Calculated properties

compound, symmetry, functional, volume [Å³/atom]
ScNi2Zn, P4/mmm, PBEsol, 13.3
CuAu2Sn4, P-1, SevenNet-0 (machine-learned potential), 23.2
HfZr2Ga2, P4/mbm, HSE06, 19.7
ScZrFeSiGe, Cm, r²SCAN, 16.4
Sc6Zn6Sn2Si, C2/m, PET-OMat-S (machine-learned potential), 18.8
HgZn2O3, Fdd2, r²SCAN, 13.4
Pt8SeS7, P1, PBEsol, 17.1
Hf2SnS5Se, Cm, rev-vdW-DF2, 23.1
ZnCdV2O7, C2, PET-OMAD-S (machine-learned potential), 12.9
TiVPt6, P4/mmm, mBEEF, 14.4
SrMg2PtGe, I4mm, PBEsol, 22.1
Ag6Cu3AlIn2, C2/m, r²SCAN, 16.3
Al5PAs4, Imm2, WC, 22.7
RbCuMnTe2, F222, HSE06, 30.0
CsAg2Br2Cl, Ama2, PBEsol, 31.8
InGa2B2P5, R3m, r2SCAN+D3(BJ)-ATM, 17.6